DFT results

Compound	System	Functional	Mean N–N distance (defect N to 3 neighbours) [angstrom]
gallium nitride	nitrogen-on-gallium antisite, q = +1, C3v	HSE06 at r²SCAN's lattice	1.444